* β-Ga2O3, K_Ga center, q = -1, S = 1/2, 6-fold coordinated Ga site with a mean O–Ga distance of 2.00 Å, approximate C1 symmetry: r²SCAN on HSE06 geometries (remark: this charge is never the stable one) combined contribution of all gallium atoms to the net spin magnetisation -0.02 electrons, combined contribution of all potassium atoms to the net spin magnetisation 0.03 electrons, combined contribution of all oxygen atoms to the net spin magnetisation 0.99 electrons